[PBEsol (partly with r²SCAN force constants) + T-matrix and Boltzmann transport] rutile GeO2, arsenic-on-germanium substitution (As_Ge), charge state +1, free-carrier scattering neglected, defect concentration 1 × 10²⁰ cm⁻³, directionally averaged (remark: the same calculation in r2SCAN missed its lab check on dopants that give free carriers; the defect's scattering is probably a little low; the change in the bonds probably reaches beyond the atoms calculated): κ_L reduction at 300 K = 3.6 %, 300 K thermal resistivity rise due to defects = 0.82 m K/kW
[r²SCAN + T-matrix and Boltzmann transport] zinc-blende GeSi [F-43m], Nb on Ge's site, ordered model, charge -1, 2 unpaired electrons, no free-carrier scattering, 1e20 defects/cm³ (remark: this method missed its lab check on dopants that give free carriers; leaves out scattering by the defect's spin or reorientation; the real, disordered material conducts heat much less well): κ_L reduction at 300 K = 61 %, 300 K thermal resistivity rise due to defects = 12 m K/kW
[PBEsol (partly with r²SCAN force constants) + T-matrix and Boltzmann transport] zinc blende BP, boron monovacancy (V_B), -3 charge state, 1 × 10²⁰ defects per cm³, excluding phonon scattering by free carriers (remark: the same calculation in r2SCAN missed its lab check on dopants that give free carriers; from a small supercell, whose images affect the defect strongly; a lower structure may have been missed; this charge state may not be the stable one): κ_L reduction at 300 K = 67 %, 300 K thermal resistivity rise due to defects = 4.1 m K/kW
[PBEsol (partly with r²SCAN force constants) + T-matrix and Boltzmann transport] wurtzite ZnO, oxygen monovacancy (V_O), charge state 0, defect concentration 1×10²⁰ cm⁻³, orientational average (remark: the same calculation in r2SCAN missed its lab check; a lower structure may have been missed; this charge state may not be the stable one): κ_L reduction at 300 K = 30 %, 300 K thermal resistivity rise due to defects = 9.3 m K/kW
[r²SCAN + T-matrix and Boltzmann transport] rock salt MgO, antimony-on-magnesium substitution (Sb_Mg), +1 charge state, 1 × 10²⁰ defects per cm³, excluding phonon scattering by free carriers (remark: this method missed its lab check on dopants that give free carriers; the defect's scattering is probably a little low): κ_L reduction at 300 K = 33 %, 300 K thermal resistivity rise due to defects = 9.1 m K/kW
[HSE06 (partly with r²SCAN force constants) + T-matrix and Boltzmann transport] α-Al2O3 [R-3c], Mn on Al's site, charge -1, 5 unpaired electrons, no free-carrier scattering, 1e20 defects/cm³, averaged over directions (remark: the same calculation in r2SCAN missed its lab check on dopants that give free carriers; the defect's scattering is probably a little low; leaves out scattering by the defect's spin or reorientation): κ_L reduction at 300 K = 17 %, 300 K thermal resistivity rise due to defects = 5.7 m K/kW
[PBEsol (partly with r²SCAN force constants) + T-matrix and Boltzmann transport] cubic BAs, silicon-on-arsenic substitution (Si_As), -1 charge state, 1 × 10²⁰ defects per cm³, excluding phonon scattering by free carriers (remark: the same calculation in r2SCAN missed its lab check on dopants that give free carriers): κ_L reduction at 300 K = 80 %, 300 K thermal resistivity rise due to defects = 3.2 m K/kW
[r²SCAN + T-matrix and Boltzmann transport] 4H-SiC [P63mc], fluorine-on-carbon substitution (F_C), 4H structure, h site of the C sublattice, defect charge +3, 1 × 10^20 defects per cm³, scattering by free carriers omitted, mean over directions (remark: this method missed its lab check on dopants that give free carriers; the defect's scattering is probably a little low; rough, as a distortion around the defect is nearly unstable): κ_L reduction at 300 K = 58 %, 300 K thermal resistivity rise due to defects = 3.2 m K/kW